Calculated properties

Q: What does rev-vdW-DF2 give for the Si-terminated C49-TiSi₂(021) slab (cell edges a < c < b) with adsorbed SiN(CH₃)₂?
A: The shortest adsorbate-surface Si-Si bond length is 2.54 Å, the minimum adsorbate–surface Si–Ti distance is 2.67 Å, the C–N bond distance in the adsorbate is 1.45 Å and the N–Si bond distance in the adsorbate is 1.72 Å.

Task: estimate the B2GP-PLYP-D3(BJ)//ωB97X-D3(BJ) result for the gas-phase DEA pathway from SiCl(OH) to the fragment anion OH⁻ and its neutral counterpart SiCl (remark: not checked against measurements).
Answer: E_th (thermochemical, 0 K) 3.52 eV

Q: What does HSE06-D3(BJ)//r2SCAN+rVV10 give for the reaction O-H* + AlMe3 → O-AlMe2* + CH4 (first ligand exchange) on amorphous Ta2O5 with 4.7 OH per nm² (1.27 nm² cell) (remark: r2SCAN+rVV10 missed its lab check on barriers; one patch of a glass that a learned potential made)?
A: The E_a from the adsorbed state is 0.42 eV, the ΔE‡ measured from the infinitely separated reactants is -1.47 eV and the energy barrier of the reverse surface reaction, from adsorbed products is 1.66 eV.

Q: What does LDA give for Ti-doped m-Hf₀.₅Zr₀.₅O₂ (P21/c), 6.25 cat% Ti (epitaxially strained to the (111) plane of the polar phase at 0% biaxial strain, in its own lowest-energy orientation, single Hf₁₅Zr₁₅Ti₂O₆₄ SQS) (remark: not checked against measurements; the monoclinic phase is strongly distorted)?
A: The energy referenced to the polar Pca21 film is 45.0 meV per formula unit.

Q: What does r2SCAN-D4//ωB97X-D3(BJ) give for the gas-phase electron-impact dissociative ionization ClF₅ + e⁻ → F⁺ + ClF₄ + 2e⁻ (remark: not checked against measurements)?
A: The E_th (thermochemical, 0 K) is 19.24 eV.

Task: estimate the PW6B95-D3(BJ)//ωB97X-D3(BJ) result for the product-complex minimum on the gas-phase potential energy surface for SiCl₃(CH₂CH₂CH₃) + Si(OH)(OSiH₃)₃ → SiCl₂(OH)(CH₂CH₂CH₃) + SiCl(OSiH₃)₃ (singlet; second reactant: a molecular model of a lone silanol; surface modeled: silica) (remark: not checked against measurements).
Answer: enthalpy at 298 K with respect to the infinitely separated reactants -37.4 kJ mol⁻¹

Q: What does r2SCAN+rVV10//rev-vdW-DF2 give for Ru(cyclo[C(C(CH3)2)CHCHC(CH3)CHCH]) adsorbed on Ru(10-11) (remark: the same calculation in rev-vdW-DF2 missed its lab check)?
A: The ΔE_f (vs. Ru(s), CH₄(g), H₂(g)) is 7.50 eV.

Task: estimate the r²SCAN result for an O atom (bonded to 2 Ga and 1 Zn; 2.72 Å from the defect) at an O vacancy holding two H (charge 0; as two H on metals; the missing O was bonded to 1 In and 2 Ga; nearest metals Ga at 1.8 Å, In at 2.1 Å, Ga at 2.5 Å, Zn at 3.3 Å and Ga at 3.4 Å) in amorphous In-Ga-Zn oxide (In:Ga:Zn = 2:3:1) (remark: such values missed their lab check; a learned potential made the glass).
Answer: oxygen-17 quadrupolar coupling C_Q 5.58 MHz and electric-field-gradient (EFG) asymmetry η 0.51

Q: What does optB88-vdW//rev-vdW-DF2 give for CoSi₂(110) slab with Co/Si termination and a SiF adsorbate layer (in-plane cell area 1.21 nm²) (remark: not checked against measurements)?
A: The E_f/adsorbate (mean) at 0.8 per nm², gas references HF, SiH₄ and H₂ is -1.84 eV, the E_f/adsorbate (mean) at 2.5 per nm², gas references HF, SiH₄ and H₂ is -1.83 eV, the E_f/adsorbate (mean) at 4.9 per nm², gas references HF, SiH₄ and H₂ is -1.78 eV, the E_f/adsorbate (mean) at 7.4 per nm², gas references HF, SiH₄ and H₂ is -1.78 eV, the E_f/adsorbate (mean) at 9.9 per nm², gas references HF, SiH₄ and H₂ is -1.75 eV and the E_f/adsorbate (mean) at 10.7 per nm², gas references HF, SiH₄ and H₂ is -1.64 eV.

Q: What does B3LYP-D4/C-PCM with no outer waters give for aqueous-phase [Co(C₃H₄N₂)(H₂O)₅]3+ (octahedral, quintet, ligand bound by 1 ring N, protonated at ring N; ligand, in any protonation state: imidazole) (remark: a ligand is largely a radical, so the oxidation state is only formal; a species may have a lower form)?
A: The internuclear distance between the most positively charged H and the O bonded to it is 0.971 Å, the zero-point energy (ZPE) is 511.2 kJ mol⁻¹ and the coordination number of Co is 6.

Q: What does harmonic transition-state theory on rev-vdW-DF2 give for Ta(CH₃)₂Cl* dissociation to Ta(CH₃)Cl* + CH₃* on TaSi₂(10-12)-Si (remark: this method missed its lab check on barriers)?
A: The 300 °C reverse rate constant per site at unit coverages, log10(k/s⁻¹) is 2.8.

Task: estimate the PBE0-D3(BJ)//ωB97X-D3(BJ) result for the gas-phase ion-pair formation e⁻ + PH2Et → PH2⁻ + C2H5⁺ + e⁻ (remark: not checked against measurements).
Answer: E_th (thermochemical, 0 K) 9.87 eV

Q: What does DD-PBE0 give for interstitial O in amorphous In-Ga-Zn oxide (In:Ga:Zn = 1:3:6) (at a site where it rests at charge 0 as a peroxide ion, with O bonded to Ga at 1.92 Å, Zn at 2.02 Å, and O bonded to Zn at 2.05 Å, Zn at 2.06 Å, In at 2.65 Å) (remark: a learned potential made the glass; not checked against measurements, and a related check on crystals missed; one site in one model)?
A: The E_c − ε(0/2-) is 1.61 eV and the ε(0/2-) − E_v is 1.99 eV.

Task: estimate the PW6B95-D3(BJ)//ωB97X-D3(BJ) result for the product complex of the gas-phase protolysis WH2Cp2 + N2H4 → WH2(NH2NH)Cp + CpH (singlet state) (remark: not checked against measurements).
Answer: enthalpy at 298 K with respect to the infinitely separated reactants 72.3 kJ mol⁻¹

Task: estimate the HSE06 on r2SCAN geometries result for a Ga atom (bonded to 4 O; 3.92 Å from the defect) at interstitial H (charge -1; as a hydroxyl; nearest metals Ga at 2.4 Å, Zn at 2.4 Å, Ga at 2.7 Å, Ga at 2.9 Å and Ga at 2.9 Å) in a-Ga-Zn-O (cation ratio Ga:Zn = 2:1) (remark: such values missed their lab check; a learned potential made the glass; metals trap two of the electrons, and in HSE06 such forms are almost never as stable as charge +1; includes a lasting rearrangement of the glass).
Answer: C_Q (e²qQ/h) of ⁷¹Ga -11.0 MHz

Q: What does HSE06 at r2SCAN's lattice give for Clᵢ in diamond cubic elemental silicon (Fd-3m) (C2 geometry, q = +1) (remark: further local modes may be missing)?
A: The average distance between the defect Cl and its 2 neighbouring Si atoms in a supercell of 64 lattice sites sampled at a single k-point is 2.137 Å.